Calculated properties

Compound & Symmetry & Method & Remark & Result \\
\hline
In2Te5(I) & Cc & LDA & doubtful & hole conductivity effective mass (directional harmonic mean) 1.223 m_e \\
Cl2 Ge1 Hg1 O2 Sn1 & Cm & PBEsol & - & hole conductivity effective mass (directional harmonic mean) 1.266 m_e \\
CsRb2As & Fm-3m & LDA & - & hole conductivity effective mass (directional harmonic mean) 0.758 m_e \\
BaZn2O3 & Immm & r2SCAN & - & hole conductivity effective mass (directional harmonic mean) 0.939 m_e \\
Cd5 Hg3 S8 & P3m1 & PBEsol & doubtful: the gap is so narrow that the bands may be inverted & hole conductivity effective mass (directional harmonic mean) 0.162 m_e \\
Hg1 Mg2 N2 & C2/m & LDA & doubtful & hole conductivity effective mass (directional harmonic mean) 1.120 m_e \\
Cl2 I1 Na1 & C2/c & r2SCAN & doubtful & hole conductivity effective mass (directional harmonic mean) 1.688 m_e \\
Hg2Zn2SeS3 & C2 & r2SCAN & - & hole conductivity effective mass (directional harmonic mean) 0.222 m_e; frequency of the highest optical mode at Γ in the computed cell 309.4 cm⁻¹; mixing enthalpy with respect to I-42d HgZnS2 and I-42d HgZnSe2 3.526 meV per atom \\
Al1 Ga1 K2 Se4 & I-4 & r2SCAN & - & hole conductivity effective mass (directional harmonic mean) 0.707 m_e; frequency of the highest optical mode at Γ in the computed cell 366.5 cm⁻¹; mixing enthalpy with respect to I-42d KGaSe2 and I-42d KAlSe2 0.590 meV per atom \\
Hg1 Na1 P1 S4 & I-4 & mTASK & doubtful & hole conductivity effective mass (directional harmonic mean) 1.946 m_e \\
S4 Te1 Zn5 & I-4m2 & PBEsol & - & hole conductivity effective mass (directional harmonic mean) 0.452 m_e; Voigt–Reuss–Hill shear modulus 31.44 GPa; E_Hill 82.26 GPa; elastic constant C11 124.8 GPa; elastic constant C12 33.63 GPa \\
Cd1 Ge1 In2 O6 & R-3 & PBEsol & - & hole conductivity effective mass (directional harmonic mean) 1.618 m_e; Voigt–Reuss–Hill shear modulus 63.29 GPa; E_Hill 165.5 GPa; elastic constant C11 280.3 GPa; elastic constant C12 135.0 GPa \\
YAsO3 & R3m & PBEsol & - & hole conductivity effective mass (directional harmonic mean) 2.272 m_e; Voigt–Reuss–Hill shear modulus 21.31 GPa; E_Hill 58.27 GPa; elastic constant C11 148.5 GPa; elastic constant C12 98.28 GPa \\
O8 Pb5 Sn1 & P-1 & rVV10 & doubtful & hole conductivity effective mass (directional harmonic mean) 2.565 m_e \\
Ba4 Po3 S1 & Pm-3m & r2SCAN & - & hole conductivity effective mass (directional harmonic mean) 0.372 m_e \\
NaCuSe & P63/mmc & OFR2 & doubtful: the gap is so narrow that the bands may be inverted & hole conductivity effective mass (directional harmonic mean) 0.117 m_e \\
As2 Cd2 K1 Rb1 & P4mm & r2SCAN & doubtful & hole conductivity effective mass (directional harmonic mean) 0.477 m_e \\
Fr4Au4SeS3 & Imm2 & r2SCAN+rVV10 & - & hole conductivity effective mass (directional harmonic mean) 0.896 m_e; mixing enthalpy with respect to Cmcm FrAuSe and Cmcm FrAuS 1.022 meV per atom \\
AgInGeS4 & I-4 & MS-B86bl & doubtful & hole conductivity effective mass (directional harmonic mean) 1.090 m_e \\
Ba7 O8 Sr1 & P-6m2 & LAK & - & hole conductivity effective mass (directional harmonic mean) 0.981 m_e \\
I1 Sb1 Zn1 & Cmcm & LDA & - & hole conductivity effective mass (directional harmonic mean) 0.177 m_e \\
Cl5 Ga1 K2 & I4mm & PBEsol & doubtful & hole conductivity effective mass (directional harmonic mean) 2.372 m_e \\
Be1 Cd1 S1 Se1 & Pmn21 & PBEsol & - & hole conductivity effective mass (directional harmonic mean) 0.449 m_e; Voigt–Reuss–Hill shear modulus 29.48 GPa; E_Hill 77.20 GPa; frequency of the highest optical mode at Γ in the computed cell 571.3 cm⁻¹; Poisson's ratio (Voigt–Reuss–Hill average) 0.310; vL (polycrystal) 4.749 km s⁻¹ \\
Ag1 K1 O1 & P4/nmm & r2SCAN & doubtful & hole conductivity effective mass (directional harmonic mean) 2.075 m_e \\
As1 Ba2 Ca1 Na3 P2 & Amm2 & r2SCAN & - & hole conductivity effective mass (directional harmonic mean) 0.412 m_e \\
As6 Ga5 In1 & R3 & mBJ & - & hole conductivity effective mass (directional harmonic mean) 0.202 m_e \\
MgGa2Se4 & P-42m & HISS & doubtful & hole conductivity effective mass (directional harmonic mean) 0.733 m_e \\
Al3AsSb2 & I-4m2 & r2SCAN+rVV10 & - & hole conductivity effective mass (directional harmonic mean) 0.218 m_e \\
Au2 Br2 Cs1 F4 Rb1 & Cm & WC & doubtful: it relaxed to a cell whose proportions differ from the given one's by over 8% & hole conductivity effective mass (directional harmonic mean) 3.062 m_e \\
Cl4 F1 Li5 & R-3m & r2SCAN & - & hole conductivity effective mass (directional harmonic mean) 1.462 m_e \\
Al1 B1 In1 P3 & Cm & PBEsol & - & hole conductivity effective mass (directional harmonic mean) 0.275 m_e; Voigt–Reuss–Hill shear modulus 53.95 GPa; E_Hill 136.0 GPa; Poisson's ratio (Voigt–Reuss–Hill average) 0.260; HV (empirical estimate) 8.147 GPa \\
O1 S1 Zn2 & I-42d & r2SCAN+D3(BJ) & - & hole conductivity effective mass (directional harmonic mean) 0.562 m_e \\